{"formula": "zirconium germanate", "sg": "I-4m2, No. 119", "xc": "GGA-PBEsol", "electron band mass [m_e]": 0.60}
{"formula": "Cd2I3Cl", "sg": "R-3m, No. 166", "case": "biaxially strained by +1.6% in the (0001) plane, cell otherwise fixed", "xc": "PBE+D3(BJ)", "electron band mass [m_e]": 0.48}